Computed values

Ti2InN (P63/mmc), neutral N vacancy, N-rich | r²SCAN | formation enthalpy: 4.8 eV
Rb2RuONI5 (Pnma), neutral Ru vacancy, Ru-rich | r2SCAN+rVV10 | formation enthalpy: 3.2 eV
rhombohedral Mn2AlCr3S8 (R-3m), neutral vacant Cr site (Va_{Cr}), under chromium-rich conditions | r²SCAN | formation enthalpy: 5.2 eV
trigonal CaBeO2 (P3_121), neutral vacant O site (Va_{O}), under oxygen-rich conditions | r²SCAN | formation enthalpy: 7.3 eV
LiNdGeO4 (Pbcn), neutral O vacancy, O-rich | HSE06 | formation enthalpy: 4.2 eV
orthorhombic PdSn3 (Cmce), neutral vacant Sn site (Va_{Sn}), under tin-rich conditions | r²SCAN | formation enthalpy: 0.5 eV
orthorhombic Zr3ZnN (Cmcm), neutral vacant N site (Va_{N}), under nitrogen-rich conditions | r²SCAN | formation enthalpy: 5.0 eV
rhombohedral CdHfO3 (R-3), neutral vacant O site (Va_{O}), under oxygen-rich conditions | r²SCAN | formation enthalpy: 5.2 eV